DFT results

tetragonal NiLaO₂ (P4/mmm, no. 123) was studied in LDA+U, where its total magnetic moment per atom equals 0.23 μB per atom. monoclinic V₂Ni₂O₇ (C2/c, no. 15) was studied in PBEsol0 (remark: not the ground state), where its total magnetic moment per atom equals 0.36 μB per atom. Within SCAN, monoclinic NiCo (C2/m, no. 12) is found to have a total magnetic moment per atom of 1.29 μB per atom. In experiments on Co0.5Ni0.5 (alloy, Fm-3m), the saturation moment per atom is 1.14 μB. monoclinic BiFeLaBaO₆ (Cm, no. 8) was studied in BLYP, where its total magnetic moment per atom equals 0.40 μB per atom. orthorhombic Ga₄CuMnSc₂ (Amm2, no. 38) was studied in LDA, where its total magnetic moment per atom equals 0.28 μB per atom. Within SCAN, Fe3CoNi4 (P4/mmm) is found to have a total magnetic moment per atom of 1.61 μB per atom. hexagonal SnPt₂U (P6₃/mmc, no. 194) was studied in GGA-PBEsol, where its total magnetic moment per atom equals 0.34 μB per atom. trigonal VMnInF₆ (P312, no. 149) was studied in r²SCAN, where its total magnetic moment per atom equals 0.78 μB per atom. Within GGA-PBEsol, L21 AlCo₂Ti is found to have a total magnetic moment per atom of 0.24 μB per atom. Measurements on AlCo2Ti (Fm-3m) find a saturation moment per atom of 0.177 μB (at 4.2 or 5 K). tetragonal NiCo₂Fe (I-4m2, no. 119) was studied in HSE, where its total magnetic moment per atom equals 1.87 μB per atom. Within GGA-PBEsol, TiZrVS6 (P3m1) (on the lattice of HfZrVS6) is found to have a total magnetic moment per atom of 0.12 μB per atom. tetragonal Ag₃V (I4/mmm, no. 139) was studied in GGA-PBEsol (remark: not the ground state), where its total magnetic moment per atom equals 0.68 μB per atom.